ZrTiSe4 (space group P2/m), Ta substituting for Ti, 1 in 4 by rev-vdW-DF2 -> density of states within about 0.4 eV of the Fermi level 0.370 states/eV per atom
Al2ZnSc3 (space group P4/mmm, no. 123) by rev-vdW-DF2 -> density of states within about 0.4 eV of the Fermi level 0.585 states/eV per atom
Hf2Ti2BiSb (space group I4mm), Cd substituting for Sb, 1 in 5 by PBEsol -> density of states within about 0.4 eV of the Fermi level 0.724 states/eV per atom
Al11Co (space group P-3m1, no. 164), V_Al^× center (site 4 of 6), 48 atoms per supercell by HSE06 -> density of states within about 0.4 eV of the Fermi level 0.347 states/eV per atom, spin polarisation near the Fermi level -4.94 %, largest spin moment on one atom 1.438 μB
AgAu12Pt3 (space group P4/mmm, no. 123), Zn_Au center (site 4 of 5), 1 in every 24 substituted by PBEsol -> density of states within about 0.4 eV of the Fermi level 0.336 states/eV per atom
HfPd6In (space group P4/mmm), neutral Pd-on-Hf antisite, 32-atom cell by PBEsol -> density of states within about 0.4 eV of the Fermi level 0.709 states/eV per atom
La4SbSe3 (space group Pmmm, no. 47), S_Se center (site 2 of 2), 1 in every 12 substituted by PBEsol -> density of states within about 0.4 eV of the Fermi level 0.570 states/eV per atom
VMoW2Se8 (space group Pmm2, no. 25), Sb_W center (site 2 of 2), 1 in every 4 substituted by HSEsol -> density of states within about 0.4 eV of the Fermi level 0.313 states/eV per atom
Cr3Si-type RhNb3, Cd_Rh center, 12.5% Cd doping by rMS-RPBEl -> density of states within about 0.4 eV of the Fermi level 0.914 states/eV per atom
In3Ni2 (space group P-3m1, no. 164) by HSE06 -> density of states within about 0.4 eV of the Fermi level 0.270 states/eV per atom
Sc2NbB6 (space group P6/mmm) by r2SCAN -> density of states within about 0.4 eV of the Fermi level 0.171 states/eV per atom
W3NbS3Se5 (space group Pm, no. 6), V_Se^× center (site 4 of 5), 24 atoms per supercell by optB88-vdW (remark: doubtful: the average over energy may be far from the value at the Fermi level itself, and can even change the other way) -> density of states within about 0.4 eV of the Fermi level 0.203 states/eV per atom
CrP (space group P-6m2, no. 187), S_P center, 5.56% S doping by LAK -> density of states within about 0.4 eV of the Fermi level 0.487 states/eV per atom
AlMn2B2 MAB phase (space group Cmmm, no. 65), N_B center, 1 in every 10 substituted by HSE06 (remark: doubtful: it relaxed to a cell whose proportions differ from the given one's by over 8%) -> density of states within about 0.4 eV of the Fermi level 0.226 states/eV per atom, spin polarisation near the Fermi level -2.72 %, net spin moment of the cell 35.59 μB, largest spin moment on one atom 3.749 μB
FeCoNi6 (space group Fm-3m) by PBEsol -> density of states within about 0.4 eV of the Fermi level 1.149 states/eV per atom, spin polarisation near the Fermi level -69.36 %, shear modulus (Hill average) 113.5 GPa, Young's modulus (Hill average) 292.7 GPa, elastic constant C11 324.9 GPa, elastic constant C12 185.1 GPa
Sc4IrRh3Pt4Zn4 (space group P-43m) by OFR2 -> density of states within about 0.4 eV of the Fermi level 0.424 states/eV per atom
B2 OsSi by rMS-RPBEl -> density of states within about 0.4 eV of the Fermi level 0.143 states/eV per atom
AsP2S6 (space group P-31m, no. 162) by r2SCAN+rVV10 -> density of states within about 0.4 eV of the Fermi level 0.332 states/eV per atom, energy of mixing from AsS2 and PS2 in the P-3m1 structure -16.68 meV/atom
W2V2S7Se (space group P3m1) by MS-PBEl -> density of states within about 0.4 eV of the Fermi level 0.147 states/eV per atom, spin polarisation near the Fermi level -38.14 %, largest spin moment on one atom 1.036 μB
Al5Pt11 (space group P2/m, no. 10), Zn_Pt center (site 1 of 7), 1 in every 22 substituted by PBEsol -> density of states within about 0.4 eV of the Fermi level 0.251 states/eV per atom
Cr2Co (space group I4/mmm), neutral Co vacancy, 27-atom cell by PBEsol -> density of states within about 0.4 eV of the Fermi level 1.014 states/eV per atom
La4Sb3O4 (space group C2, no. 5) by MS-PBEl -> density of states within about 0.4 eV of the Fermi level 0.170 states/eV per atom
GaInAg2Au8 (space group C2/m, no. 12) by r2SCAN -> density of states within about 0.4 eV of the Fermi level 0.279 states/eV per atom, energy of mixing from Au4AgGa and Au4AgIn in the Cmmm structure 1.794 meV/atom
Ca4YSe5 (space group I4/m), Cl substituting for Se (next to 4 Ca and 2 Y), 1 in 15 by r2SCAN -> density of states within about 0.4 eV of the Fermi level 0.281 states/eV per atom